First-principles data

r²SCAN run on Y4Ru6SiGe9 (P-1), close pair finished: shortest distance between the two Si atoms = 2.770 Å
r²SCAN run on Al21Si2P10As9 (P1), middle pair finished: shortest distance between the two Si atoms = 5.651 Å